Computed values

Task: estimate the DFT (r2SCAN) result for a substitutional C dopant adjacent to a substitutional N dopant in diamond-cubic Ge (Fd-3m) (at the measured lattice, charge -3) (remark: such values missed their lab check; one k-point can split like atoms by about 0.3 eV).
Answer: Ge 2p E<sub>B</sub>(defective) − E<sub>B</sub>(pristine) in the initial-state picture for an atom 3.9 Å from the defect centre -0.63 eV, initial-state ΔE<sub>B</sub>(Ge 2p) w.r.t. perfect crystal (avg. of 2 atoms at r = 4.1 Å from defect center, lower-valued of 2 site types at this r) -0.72 eV, Ge 2p BE(defective) − BE(pristine), initial state only, single atom, higher-valued of 2 kinds of site at 4.1 Å from the defect centre -0.57 eV, Ge 2p E<sub>B</sub>(defective) − E<sub>B</sub>(pristine) in the initial-state picture for an atom 4.2 Å from the defect centre -0.53 eV, initial-state Ge 2p BE shift vs. pristine bulk (one atom at 4.4 Å from the defect center, lower-valued of 2 distinct environments there) -0.73 eV and germanium 2p initial-state chemical shift in binding energy, referenced to the perfect lattice and averaged over the 2 atoms in the higher-valued of 2 distinct sets lying 4.4 Å from the centre of the defect -0.38 eV